CaMn2Sb2 in P-3m1 was studied in LDA, where its magnetization M equals 0.00 μB per atom. Within LAK, HfWTi2O8 in Cmmm is found to have a magnetization M of 0.17 μB per atom. Within PBEsol, CsCl-type CuZr is found to have a magnetization M of 0.00 μB per atom. Within RPBE, CrMoC2 in R-3m is found to have a magnetization M of 0.40 μB per atom.